Q: What does r2SCAN+rVV10 give for C5H6N6S4 (P-1, triclinic)?
A: The bulk elastic modulus is 16 GPa.

Task: estimate the DFT (r2SCAN) result for Au2CuGe (P4/mmm).
Answer: bulk elastic modulus 126 GPa

Task: estimate the DFT (r2SCAN) result for ZrTi3Ru2 (P4/mmm).
Answer: bulk elastic modulus 160 GPa

Q: What does r2SCAN+rVV10 give for CsZnBr3 (C2/m)?
A: The bulk elastic modulus is 13 GPa.

Q: What does DFT (r2SCAN) give for ScTi4Zn5 (P4/mmm)?
A: The bulk elastic modulus is 108 GPa.

Q: What does DFT (r2SCAN) give for KF (Pm-3m, cubic)?
A: The bulk elastic modulus is 43 GPa.
When KF (Pm-3m) is measured, the bulk modulus is 37 GPa (B2, isothermal, high-pressure phase, extrapolated to zero pressure, static compression).

Task: estimate the DFT (r2SCAN) result for BaNiIr2 (R3m).
Answer: bulk elastic modulus 102 GPa

Q: What does DFT (r2SCAN) give for PrCdGa (P-62m, hexagonal)?
A: The bulk elastic modulus is 66 GPa.

Task: estimate the DFT (r2SCAN) result for Y2Co2Cu (Immm, orthorhombic).
Answer: bulk elastic modulus 92 GPa

Q: What does DFT (r2SCAN) give for ScRuPdGa (F-43m, cubic)?
A: The bulk elastic modulus is 168 GPa.

Q: What does DFT (r2SCAN) give for Ni5AlAs (P4/mmm, tetragonal)?
A: The bulk elastic modulus is 189 GPa.

Task: estimate the DFT (r2SCAN) result for Pd3PtIn2 (Cmmm, orthorhombic).
Answer: bulk elastic modulus 156 GPa